{"compound": "tetragonal antiperovskite Li2HOCl", "system": "2D sheet, layer number N = 1", "method": "HSE06+D3(BJ)", "remark": "doubtful", "electron affinity χ [eV]": 4.7}
{"compound": "K2Na2SSe", "space_group": "P4mm", "method": "HSE06 hybrid DFT", "calculated largest energy gap near the Fermi level [eV]": 3.151, "calculated occupied-unoccupied gap [eV]": 3.151}
{"compound": "ZrS2I2", "system": "Te on the S site (site 2 of 2) in a sheet, 1 out of 12", "method": "r2SCAN meta-GGA", "valence band maximum below the vacuum level [eV]": 6.1}
{"compound": "B2 ThSe", "system": "(110)-oriented surface, t_film = 10.2 Å", "method": "GGA-PBEsol", "specific surface energy [J m-2]": 1.2}
{"compound": "Y4Ge2N", "space_group": "I4/mmm", "system": "(001)-oriented surface, t_film = 15.1 Å", "method": "r²SCAN+rVV10", "workfunction [eV]": 2.8}
{"compound": "NaSr4B3N6", "space_group": "Im-3m", "system": "neutral N-site vacancy, relative to the pure elements, supercell of 28 atoms", "method": "GGA-PBEsol", "defect formation energy [eV]": 3.9}
{"compound": "Pd2Cu7", "space_group": "P-31m", "system": "(0001)-oriented surface, t_film = 12.5 Å", "method": "GGA-PBEsol", "workfunction [eV]": 4.9}
{"compound": "Hf2PdCu", "space_group": "P4/mmm", "method": "GAM", "mean density of states in a window of roughly ±0.4 eV centred on EF [states/eV per atom]": 0.972}
{"compound": "RbICl6", "space_group": "R-3m", "method": "DFT-LDA", "volume per atom [Å^3/atom]": 27}
{"compound": "Ti3WMo2B4", "space_group": "Amm2", "system": "neutral H interstitial, 30-atom cell", "method": "r2SCAN meta-GGA", "greatest distance moved by any host atom [Å]": 0.066}
{"compound": "Li3RhH4", "space_group": "Cmcm", "system": "neutral native Li interstitial, relative to the pure elements, supercell of 48 atoms", "method": "MS2", "remark": "doubtful: it includes the strain energy of another functional's geometry", "defect formation energy [eV]": -0.2}
{"compound": "Rb2ZrBr6", "system": "(111) film, about 12 Å thick (on the ordered crystal's own axes), with Tl for the outermost Rb", "method": "GGA-PBEsol", "valence band maximum below the vacuum level [eV]": 6.8}